First-principles data

Ca-doped polar orthorhombic HfO2 (Pca2₁) with Ca on 3.12% of cation sites and charge-compensating vacancies on 1.56% of O sites, uniform switching with polar-spacer interchange, (001) film, ε_biax = -3%, one quasirandom Hf31CaO63 cell; r2SCAN meta-GGA (remark: the same calculation in r2SCAN+rVV10 missed its lab check; real films switch at far lower fields); Ec,int from the path's maximum slope, forward direction: 16.0 MV/cm; ideal coercive field from the steepest point of the switching energy profile, backward: 15.4 MV/cm
a Si vacancy near the interface of SiO2 on Si0.75Ge0.25(110) strained to Si, 4.5 Å into the Si0.75Ge0.25 from interface 2, at a site bonded to 1 Ge + 3 Si; TASK (remark: one site in one model; one charge is only metastable; a broken-symmetry spin state; the same calculation in HSE06 missed its lab check); thermodynamic charge-state transition energy (+1/0) from the valence band top of Si0.75Ge0.25: -0.45 eV
orthorhombic SrPdCd2 (space group Cmcm), crystal structure from r2SCAN, cell edges a, c, b in order of increasing length; r2SCAN+SOC; a-axis ρ₀λ figure of merit in the constant-mean-free-path approximation: 14.3 ×10⁻¹⁶ Ω m²; ρ₀λ product along b (constant mean free path approximation): 25.7 ×10⁻¹⁶ Ω m²; ρ₀λ product along c (constant mean free path approximation): 12.4 ×10⁻¹⁶ Ω m²; product of bulk resistivity and electron mean free path ρ0λ (constant λ, conductivity averaged over directions): 15.8 ×10⁻¹⁶ Ω m²
gas-phase EI fragmentation pathway WHCl4 + e⁻ → WHCl3 + Cl⁺ + 2e⁻; PBE0-D3(BJ)//ωB97X-D3(BJ) (remark: not checked against measurements); thermochemical onset at 0 K: 15.92 eV